First-principles data

According to r2SCAN+rVV10//rev-vdW-DF2, the elementary step Si₃H₈* → SiH₃SiHSiH₃* + H* on the Si termination of NiSi₂(111) at 8.7 nm⁻² Cl precoverage (simulation cell of 1.15 nm² in the surface plane) (remark: not checked against measurements; the surface itself rearranges) has a reaction energy relative to isolated adsorbed species, without coadsorbate interactions of 0.86 eV.
According to PBE0-D3(BJ) on r2SCAN+rVV10 geometries, the reaction Ge-S + H2 → Ge-H + H-S of one molecule with one Ge-S bond in amorphous GeS2 (mean over 3 typical bonds) (remark: the same calculation in r2SCAN+rVV10 missed its lab check on reaction energies; a learned potential made the glass) has an overall reaction energy from the free gas molecule and guest-free glass to the product (negative if downhill) of 0.31 eV.
According to rev-vdW-DF2, SiHN(CH₃)₂(ads) → N(CH₃)₂(ads) + SiH(ads) on mixed-terminated (Si/Ti) Ti₅Si₃(0001) (remark: not checked against measurements; the program warned about an electronic state) has a reaction energy relative to isolated adsorbed species, without coadsorbate interactions of -0.05 eV.
According to ωB97M-V//r2SCAN+rVV10 with a CCSD(T) cluster correction, the etch step (*C)3CH + OH(g) → (*C)3C• + H2O(g) (OH• taking H) on diamond(111) with H on all top C atoms, one apiece (lateral cell area of 0.88 nm²) (remark: not checked against measurements) has a net reaction energy including product desorption, relative to the separated reactants of -0.72 eV, a reaction energy to the adsorbed products, referenced to the separated reactants, excluding desorption of -1.01 eV and an energy change on desorption of the gaseous product of 0.29 eV.
At the rev-vdW-DF2//r2SCAN+rVV10 level, the etch step (*Si)SiCl3 + *Ge-Cl → *Si-*Ge + SiCl4(g), where the two that stay were already bonded before the step (SiCl4 leaving, with a neighbour's Cl; once the site has reacted with 2 HCl) on Si₀.₅Ge₀.₅(100)-(2×1):Cl (one Cl per dimer atom) (at the Si initially coordinated to three Cl (2.04, 2.04, 2.04 Å) and one Si (2.38 Å), cleavage of its 2.38 Å bond, 1.22 nm² surface cell) (remark: r2SCAN+rVV10 missed its lab check on desorption; includes the strain of a crowded layer; may include the relief of strain in an etched pit; one random arrangement of the alloy) shows a ΔE_rxn (to separated products) of 0.56 eV and an E_des of the gaseous product of 0.07 eV.
According to r2SCAN+rVV10//rev-vdW-DF2, the dissociation of adsorbed SiIOH into adsorbed OH and SiI on the Si-terminated Mo₅Si₃(110) surface (remark: not checked against measurements) has a reaction energy relative to isolated adsorbed species, without coadsorbate interactions of 0.10 eV.
According to rev-vdW-DF2, the reaction N2O* → N2* + O* on Ir(111) precovered with 1.9 (EtCp) per nm² (1.61 nm² cell) (remark: not checked against measurements) has a reaction energy relative to isolated adsorbed species, without coadsorbate interactions of -1.94 eV.
At the optB88-vdW//rev-vdW-DF2 level, the reaction Cu(Cp)* → Cu* + (Cp)* on Cu(111) (remark: this method puts whole depositions too far uphill) shows a reaction energy relative to isolated adsorbed species, without coadsorbate interactions of 0.21 eV.
At the optB88-vdW//rev-vdW-DF2 level, surface decomposition of CH₃CH₂C* to CH₃CHC* + H* on the Al termination of Ni₂Al₃(101̄1) (remark: not checked against measurements) shows a reaction energy relative to isolated adsorbed species, without coadsorbate interactions of 0.25 eV.
At the RPBE//rev-vdW-DF2 level, the reaction CH3N(CH3)NH* → CH3N(CH2)NH* + H* on Pt(111) (remark: not checked against measurements) shows a reaction energy relative to isolated adsorbed species, without coadsorbate interactions of 0.17 eV.
At the r2SCAN on r2SCAN+rVV10 geometries level, the reaction Ca-O + NH3 → Ca-NH2 + H-O of one molecule with one Ca-O bond in CaMgSi₂O₆ with an amorphous structure (one representative site: d(Ca–O) = 2.41 Å, attacked Ca neighbors 7 O, leaving O neighbors 1 Si + 3 Ca, ∠Ca–O–X = 98°, 101°, 161° from this bond) (remark: the same calculation in r2SCAN+rVV10 missed its lab check on reaction energies; a learned potential made the glass; other bonds change too; the search is unsure in glasses with a metal; the attacked bond doesn't fully break; includes a lasting rearrangement of the glass) shows an overall reaction energy from the free gas molecule and guest-free glass to the product (negative if downhill) of 1.63 eV.
According to r2SCAN on r2SCAN+rVV10 geometries, the reaction Si-Si + CH3OH → Si-OCH3 + H-Si of one molecule with one Si-Si bond in hydrogenated amorphous silicon carbide (SiC:H) with 42% H (modelled as Si40C44H60) (lowest found in a search over such bonds) (remark: the same calculation in r2SCAN+rVV10 missed its lab check on reaction energies; the glass is a bond-switching model) has an overall reaction energy from the free gas molecule and guest-free glass to the product (negative if downhill) of -0.01 eV.
At the rev-vdW-DF2//r2SCAN+rVV10 level, the reaction O-H* + O-NbCl4* → (O)2NbCl3* + HCl (later ligand exchange; following O-H* + NbCl5 → O-NbCl4* + HCl; the grafted Nb is bonded to one O and one OH of the surface) on amorphous SiO₂ with 4.1 OH groups per square nanometer (1.45 nm² slab cell) (remark: not checked against measurements; one patch of a glass that a learned potential made) shows a ΔE_rxn (separated products) of 0.74 eV, a best-site reaction energy, products separated of 0.61 eV, a reaction energy with products still adsorbed of 0.40 eV and a ΔE_des of the gaseous product of 0.34 eV.
According to r2SCAN+rVV10//rev-vdW-DF2, the surface reaction SiI₂N(CH₃)₂_ads → SiIN(CH₃)₂_ads + I_ads on C54-type TiSi₂(131) terminated by both Si and Ti atoms (axis convention a < b < c) (remark: not checked against measurements; an adsorbate has partly split; a bond is so stretched that an adsorbate may be little more than its pieces) has a reaction energy relative to isolated adsorbed species, without coadsorbate interactions of -1.53 eV.
At the r2SCAN+rVV10 level, the reaction Si-O + HBr → Si-Br + H-O of one molecule with one Si-O bond in amorphous La2Si2O7 (lowest found in a search over such bonds) (remark: this method missed its lab check on reaction energies; a learned potential made the glass; the search is unsure in glasses with a metal) shows an overall reaction energy from the free gas molecule and guest-free glass to the product (negative if downhill) of -0.57 eV.
According to r2SCAN+rVV10//rev-vdW-DF2, bond cleavage in CH₃OH* to yield CH₃* and OH* on the Si-terminated HfSi(210) slab (bulk cell with b < c < a) (remark: not checked against measurements) has a reaction energy relative to isolated adsorbed species, without coadsorbate interactions of -0.82 eV.